DFT results

| Formula | Case | Method | Remark | Binding energy of the Cu 2p3/2 photoemission line (zero at the Fermi level, calibrated using one measured line) [eV] | Copper 2p3/2 core-electron binding energy shift (ΔCEBE) from the same level in the substrate [eV] |
|---|---|---|---|---|---|
| pristine Cu(111) | surface Cu atom (bonded to 9 Cu, and to Mo of the adsorbate; 0.1 Å below the adsorbate-free surface's top heavy atom; one of 2 alike) beside the adsorbed product of the step MoCl3* → MoCl2* + Cl* (earlier: MoCl5 dissociates at its bond to Cl, then the fragment gives Cl to the face), adsorbed at an areal density of 1.14/nm² | PBEsol ΔSCF on r2SCAN+rVV10 geometries | its lab check passed, but had no case like this; the product may have lower forms | 932.84 | 0.03 |